fluorite calcium fluoride, Br-on-F substitution (BrF) | DD-RSH-CAM (remark: this charge state isn't settled) | distance from the Br atom to its nearest neighbour, F (charge +4): 1.84 Å | displacement of the Br atom from the lattice site (charge +4): 0.01 Å | distance from the Br atom to its nearest neighbour, F (charge +2): 1.89 Å | displacement of the Br atom from the lattice site (charge +2): 0.22 Å | distance from the Br atom to its nearest neighbour, Ca (charge 0): 2.65 Å | displacement of the Br atom from the lattice site (charge 0): 0.01 Å